Formula, Symmetry, Case, Theory, d_Fe–O (3 nearest O) [Å], Fe–O stretching force constant for the 3 nearest O neighbors [eV/Å²], 4th to 6th shortest Fe–O interatomic distance [Å], Radial spring constant between iron and the 4th to 6th closest oxygen atoms [eV/Å²]
alpha-Al2O3, R-3c, "Fe on Al's site, charge +2, 3 unpaired electrons", HSE06 hybrid DFT, 1.81, 10.6, 1.91, 5.8